Computed values

Task: estimate the r2SCAN+rVV10 result for free-standing 2H-WS2 monolayer containing Ta_W beside V_S (remark: not checked against measurements).
Answer: formation energy when neutral (from bcc Ta, bcc W and α-S) 2.47 eV

Task: estimate the r2SCAN+rVV10 result for Zn on Mo's site in free-standing monolayer 2H-MoS2 (remark: a lower bound, as the guest's own compounds aren't counted; not checked against measurements).
Answer: zero-charge defect formation energy, molybdenum-rich growth conditions, bulk hcp Zn as reference phase 5.42 eV and zero-charge defect formation energy, sulfur-rich growth conditions, bulk hcp Zn as reference phase 2.65 eV